Within r²SCAN, LT-TiPtGe (-1% biaxial strain in the (111) plane) is found to have a mean atomic volume of 17.3 Å^3/atom.